Simulation summary

Q: What does DFT-r2SCAN give for the La-Pt-In compound LaPt<sub>3</sub>In<sub>2</sub> (Pnma, orthorhombic)?
A: The shortest Pt–In bond length is 2.71 Å and the shortest La–Pt bond length is 3.01 Å.

Q: What does DFT-r2SCAN give for Ba2MgAu6Al (R-3m)?
A: The shortest Au–Al bond length is 2.51 Å, the shortest Mg–Au bond length is 2.67 Å and the shortest Ba–Au bond length is 3.49 Å.

Task: estimate the DFT-r2SCAN result for titanium tantalum silicide (TiTa<sub>2</sub>Si<sub>6</sub>) (C222, orthorhombic).
Answer: nearest-neighbour Si–Si distance 2.54 Å, shortest Ti–Si bond length 2.57 Å and shortest Ta–Si bond length 2.61 Å

Q: What does r2SCAN+rVV10 give for RbYbFeSe3 (Cmcm)?
A: The shortest Fe–Se bond length is 2.37 Å, the shortest Yb–Se bond length is 2.83 Å and the shortest Rb–Se bond length is 3.45 Å.